{"compound": "L12 ZnCu3", "system": "(111)-oriented surface, 6.3 Å film", "method": "r²SCAN", "WF [eV]": 4.65}
{"compound": "PtCoRh2La6", "space_group": "R3", "system": "point defect Ag(Rh) (next to 1 Co and 6 La), 1 in 8", "method": "r²SCAN", "substitutional energy [eV]": 1.59}
{"compound": "Zn2Cd3S2Se3", "space_group": "R3m", "system": "(11-20)-oriented surface, 4.1 Å film", "method": "r²SCAN", "ionization potential [eV]": 6.14}
{"compound": "Ta2VMn3", "space_group": "P63/mmc", "method": "r²SCAN", "remark": "doubtful", "magnetic moment [μB/atom]": 0.69}